Simulation summary

monoclinic HfO2 [P21/c], W on Hf's site, charge -1, spin 3/2, about C1 symmetry, nucleus: Hf with 7 O at 2.04 to 2.24 Å, 3.41 Å from the atom with the most spin by r2SCAN on HSE06 geometries (remark: hardly checked against measurements for such a metal; the isotropic part lacks core polarization) -> ¹⁷⁷Hf Fermi contact hyperfine interaction 4.68 MHz, axial part (A∥ − A_iso)/2 of the ¹⁷⁷Hf hyperfine tensor 0.11 MHz